Computed values

Crystal  Symmetry  Functional  Result
Ag1 Ca3 Zn8  No. 160  r²SCAN  absorptive part of the interband relative permittivity at 0.5 eV 107; absorptive part of the interband relative permittivity at 0.75 eV 59; absorptive part of the interband relative permittivity at 1 eV 50; absorptive part of the interband relative permittivity at 1.25 eV 42; absorptive part of the interband relative permittivity at 1.5 eV 28; absorptive part of the interband relative permittivity at 2 eV 16
As4 Rh4 Sr3  No. 47  r²SCAN  absorptive part of the interband relative permittivity at 0.5 eV 52; absorptive part of the interband relative permittivity at 0.75 eV 34; absorptive part of the interband relative permittivity at 1 eV 28; absorptive part of the interband relative permittivity at 1.25 eV 21; absorptive part of the interband relative permittivity at 1.5 eV 19; absorptive part of the interband relative permittivity at 2 eV 15
Fe1 Ni1 Pd4  No. 65  r²SCAN  absorptive part of the interband relative permittivity at 0.5 eV 68; absorptive part of the interband relative permittivity at 0.75 eV 46; absorptive part of the interband relative permittivity at 1 eV 42; absorptive part of the interband relative permittivity at 1.25 eV 41; absorptive part of the interband relative permittivity at 1.5 eV 34; absorptive part of the interband relative permittivity at 2 eV 25
Ga5 La1 Pd1  No. 123  r²SCAN  absorptive part of the interband relative permittivity at 0.5 eV 60; absorptive part of the interband relative permittivity at 0.75 eV 40; absorptive part of the interband relative permittivity at 1 eV 29; absorptive part of the interband relative permittivity at 1.25 eV 31; absorptive part of the interband relative permittivity at 1.5 eV 29; absorptive part of the interband relative permittivity at 2 eV 29
SrPt2ZnGa  I-4m2  r²SCAN  absorptive part of the interband relative permittivity at 3 eV 11; absorptive part of the interband relative permittivity at 5 eV 4.9
La5YN5  C2/m  r²SCAN  absorptive part of the interband relative permittivity at 0.5 eV 9.6; absorptive part of the interband relative permittivity at 0.75 eV 3.7; absorptive part of the interband relative permittivity at 1 eV 2.0; absorptive part of the interband relative permittivity at 1.25 eV 1.6; absorptive part of the interband relative permittivity at 1.5 eV 1.4; absorptive part of the interband relative permittivity at 2 eV 2.6
Pd2 Se1 Te2  No. 11  r²SCAN  absorptive part of the interband relative permittivity at 3 eV 8.0; absorptive part of the interband relative permittivity at 5 eV 4.5
Cu3 Ga2 Sr2  No. 12  r²SCAN  absorptive part of the interband relative permittivity at 3 eV 7.9; absorptive part of the interband relative permittivity at 5 eV 4.8
ordered Zr0.5Ti0.5B2  No. 191  r²SCAN  absorptive part of the interband relative permittivity at 0.5 eV 36; absorptive part of the interband relative permittivity at 0.75 eV 36; absorptive part of the interband relative permittivity at 1 eV 35; absorptive part of the interband relative permittivity at 1.25 eV 34; absorptive part of the interband relative permittivity at 1.5 eV 29; absorptive part of the interband relative permittivity at 2 eV 23
La2 P3 Pt6  No. 141  r²SCAN  absorptive part of the interband relative permittivity at 0.5 eV 54; absorptive part of the interband relative permittivity at 0.75 eV 29; absorptive part of the interband relative permittivity at 1 eV 21; absorptive part of the interband relative permittivity at 1.25 eV 18; absorptive part of the interband relative permittivity at 1.5 eV 18; absorptive part of the interband relative permittivity at 2 eV 16
Ca5 In1 Pt2  No. 140  r²SCAN  absorptive part of the interband relative permittivity at 0.5 eV 58; absorptive part of the interband relative permittivity at 0.75 eV 36; absorptive part of the interband relative permittivity at 1 eV 29; absorptive part of the interband relative permittivity at 1.25 eV 25; absorptive part of the interband relative permittivity at 1.5 eV 26; absorptive part of the interband relative permittivity at 2 eV 14
Ga2 Ir4 Sc1 Zn1  No. 123  r²SCAN  absorptive part of the interband relative permittivity at 0.5 eV 20; absorptive part of the interband relative permittivity at 0.75 eV 20; absorptive part of the interband relative permittivity at 1 eV 15; absorptive part of the interband relative permittivity at 1.25 eV 17; absorptive part of the interband relative permittivity at 1.5 eV 16; absorptive part of the interband relative permittivity at 2 eV 15
Rh3Zn2Ga  P-3m1  r²SCAN  absorptive part of the interband relative permittivity at 3 eV 11; absorptive part of the interband relative permittivity at 5 eV 3.9
YPd7Sb2  I4/mmm  r²SCAN  absorptive part of the interband relative permittivity at 0.5 eV 38; absorptive part of the interband relative permittivity at 0.75 eV 30; absorptive part of the interband relative permittivity at 1 eV 28; absorptive part of the interband relative permittivity at 1.25 eV 21; absorptive part of the interband relative permittivity at 1.5 eV 23; absorptive part of the interband relative permittivity at 2 eV 25
La2 Pt3  No. 71  r²SCAN  absorptive part of the interband relative permittivity at 3 eV 14; absorptive part of the interband relative permittivity at 5 eV 11
Ir3 Mg6 Zn1  No. 12  r²SCAN  absorptive part of the interband relative permittivity at 0.5 eV 48; absorptive part of the interband relative permittivity at 0.75 eV 32; absorptive part of the interband relative permittivity at 1 eV 29; absorptive part of the interband relative permittivity at 1.25 eV 25; absorptive part of the interband relative permittivity at 1.5 eV 25; absorptive part of the interband relative permittivity at 2 eV 15